Calculated properties

With DFT-PBEsol, we obtain for a (110)-oriented surface of Ge₂SnTe₄ [C2/m, #12] (7.7 Å film) a surface energy of 0.31 J/m².
With hybrid DFT (HSE06), we obtain for Ba₃Sr₄ [I4/mmm, #139] (remark: doubtful: it includes the strain energy of another functional's geometry) a formation energy of 0.02 eV per atom.
With hybrid DFT (HSE06), we obtain for a (010)-oriented surface of Tl₅F₃Br₂ [C2/m, #12] (6.4 Å film) a calculated smallest direct gap of 3.197 eV.
Calculations on Mn₃B₄ [Immm, #71] with HISS yield a magnetic moment of 1.25 μB per atom.
Calculations on Si-site As in Ti₆Ge₂Si [P31m, #157] (1 in 6) with DFT (LDA) yield a density of states within about 0.4 eV of the Fermi level of 0.719 states/eV per atom.
Calculations on Hf-site Ta in HfZrN₂ [P-6m2, #187] (12.5% Ta) with hybrid DFT (HSE06) yield a density of states within about 0.4 eV of the Fermi level of 0.205 states/eV per atom.
With DFT-PBEsol, we obtain for LaZr2Sn [Cmcm] a density of states within about 0.2 eV of the Fermi level of 1.211 states/eV per atom, a shear modulus (Hill average) of 22.67 GPa, a Young's modulus (Hill average) of 60.98 GPa, a Poisson's ratio (Hill average) of 0.345, a longitudinal speed of sound in a polycrystal of 3.736 km/s and a transverse speed of sound in a polycrystal of 1.818 km/s.
Calculations on SrSiO3 [Pm-3m] with HSE12s yield a calculated widest gap near the Fermi level of 5.074 eV and a calculated gap between filled and empty levels of 5.074 eV.
With MS-B86bl, we obtain for Sr-site Ca in BaSrPtZn [R3m, #160] (1 in 7) a density of states within about 0.4 eV of the Fermi level of 0.718 states/eV per atom.
With DFT-PBEsol, we obtain for KBr2 [C2/m] an electron effective mass of 0.78 electron masses.
Calculations on Mn₃V₂PtC₂ [Cm, #8] with DFT (r2SCAN) (remark: doubtful) yield a formation energy of -0.30 eV per atom.
Calculations on a (10-10)-oriented surface of Mg₃Ag₂Ga₄Al₂ [P-3m1, #164] (7.6 Å film) with r²SCAN+D4 yield a work function of 4.33 eV.
With hybrid DFT (HSE06), we obtain for Ba₂Al [I4/mmm, #139] a density of states within about 0.4 eV of the Fermi level of 0.724 states/eV per atom.
Calculations on a film, in (100) orientation, of LaPdAuGe₂ (about 9 Å thick (on the ordered crystal's own axes)) with TM yield a density of states within about 0.2 eV of the Fermi level of 0.634 states/eV per atom.
With DFT-PBEsol, we obtain for a (110)-oriented surface of AuSn₅P₄ [I4/mmm, #139] (11.1 Å film) a work function of 4.52 eV.
With DFT (r2SCAN), we obtain for Zn₈SSeTe₆ [Pmm2, #25] a calculated widest gap near the Fermi level of 1.488 eV and a calculated gap between filled and empty levels of 1.488 eV.
Calculations on S-site Cl (site 4 of 7) in In₈SeS₇ [Pm, #6] (1 in 14) with r²SCAN+D3(BJ)-ATM yield a substitution energy of 0.42 eV.
With hybrid DFT (HSE06), we obtain for a neutral Ga vacancy defect (site 3 of 3) in Ga₃BN₂As₂ [Cm, #8] (32-atom cell, from the pure elements) (remark: doubtful: it includes the strain energy of another functional's geometry) a formation energy of 1.27 eV.
With hybrid DFT (HSE06), we obtain for a neutral As vacancy defect in KCaAs [P4/nmm, #129] (24-atom cell, from the pure elements) (remark: doubtful: it includes the strain energy of another functional's geometry) a formation energy of 4.02 eV.
Calculations on Ru-site Mn in LaRuIrB₂ [I-4m2, #119] (20% Mn) with DFT (r2SCAN) yield a lattice constant a of 3.934 Å, a lattice constant c of 10.14 Å, a mean distance from the doped site to its 4 nearest neighbours of 2.037 Å and a change in volume per atom of -0.774 %.
With HISS, we obtain for a (110)-oriented surface of Zr₄FeGa [P4/mcc, #124] (13.7 Å film) a calculated band gap of 0.00 eV.
Calculations on V₄MnIr₅ [P4/mmm, #123] with DFT-PBEsol yield a formation energy of -0.43 eV per atom.
With DFT (r2SCAN), we obtain for Cd substituting for B in MnB2GeO6 [R-3] (1 in 8) a net spin moment of the cell of 19 μB and a largest spin moment on one atom of 4.457 μB.
Calculations on Mn-site Ni in MnAl [P4/mmm, #123] (6.25% Ni) with DFT (r2SCAN) yield a density of states within about 0.4 eV of the Fermi level of 0.509 states/eV per atom, a spin polarisation near the Fermi level of -39.90 %, a net spin moment of the cell of 38.08 μB and a largest spin moment on one atom of 2.722 μB.
With hybrid DFT (HSE06), we obtain for Se-site Sb in Ba₃InSe₄Br [Fmmm, #69] (1 in 16) a calculated widest gap near the Fermi level of 1.163 eV, a calculated gap between filled and empty levels of 1.163 eV, a net spin moment of the cell of 1 μB and a largest spin moment on one atom of 0.293 μB.
With HISS, we obtain for a (110)-oriented surface of Mg₂STe [I-42d, #122] (8.6 Å film) (remark: doubtful: it includes the strain energy of another functional's geometry) a surface energy of 0.48 J/m².
Calculations on Pd₅Ge [C2/m, #12] with DFT (r2SCAN) yield a shortest distance between two atoms of 2.478 Å.
With PET-OMat-S (machine-learned potential), we obtain for a (010)-oriented surface of InBi [Pmmn, #59] (8.5 Å film) a surface energy of 0.27 J/m².
Calculations on InMnF3 [C2/m] with DFT (r2SCAN) (remark: not the ground state; doubtful) yield a hole mass (harmonic mean over directions) of 2.160 m_e.
Calculations on Si-site Cu in CdSiP₂ chalcopyrite (1 in 10) with PBEsol+DMFT yield a largest lasting moment of a d shell in the paramagnet of 0.011 μB and a largest instantaneous moment of a d shell of 0.329 μB.
Calculations on CsLiCd₃O₄ [Cm, #8] with DFT-PBEsol yield a lattice constant a of 12.09 Å, a lattice constant b of 3.749 Å, a lattice constant c of 8.547 Å, a density of 6.349 g/cm³, a mean distance to the nearest neighbour of 2.194 Å and a β of the conventional cell of 133.0 °.
With MACE-MPA-0 (machine-learned potential), we obtain for NaLiH₆Si₄O₁₂ [Cc, #9] a volume of 11.0 Å³ per atom.